Calculated properties

The (10-10) surface of CoPtCu4 in P-3m1 (9.0 Å film) was studied in optPBE-vdW, where its net magnetic moment equals 0.3 μB per atom. Within DFT-LDA, Br6Cu2Ru in R-3, no. 148 is found to have a net magnetic moment of 0.1 μB per atom.